The reaction Zn (adatom) + In (top layer) → Zn (top layer) + In (adatom) (an adatom's exchange into the top layer) on clean InP(110) surface (1.47 nm² slab cell) was studied in r2SCAN+rVV10, where its Bader charge of the reacting Zn atom at the transition state equals 0.54 e and its Bader charge of the reacting In atom at the transition state equals 0.53 e.
A C atom (bonded to 2 H and 2 C; one of 2 alike) of intact adsorbed Ru(EtCp)2 on clean (-111)-oriented monoclinic HfO2 surface (adsorption density 0.76 nm⁻²) was studied in r2SCAN ΔSCF on r2SCAN+rVV10 geometries (remark: its lab check passed, but had no case like this), where its core-level C 1s binding energy (from the vacuum level of the adsorbate-free surface, calibrated to one measured line) equals 290.42 eV.